First-principles data

hybrid DFT (HSE06) gives a N vacancy defect complexed with a Be-on-B substitution (Vac_N–Be_B) in h-BN (#194) (at the measured lattice, charge +1, spin 1/2, about Cs symmetry, nucleus: B with 3 N at 1.40 to 1.48 Å, 2.57 Å from the atom with the most spin, mean of 2 alike) (remark: this charge is never the stable one; in a test radical the isotropic part was over 25% off the all-electron value) a principal ¹¹B hyperfine coupling constant of smallest magnitude of 6.17 MHz, a ¹¹B principal hyperfine component A2 (intermediate in magnitude) of 6.53 MHz, a ¹¹B principal hyperfine component Azz (largest in magnitude) of 9.36 MHz and a core spin-polarisation contribution to the ¹¹B Fermi contact term of -0.06 MHz.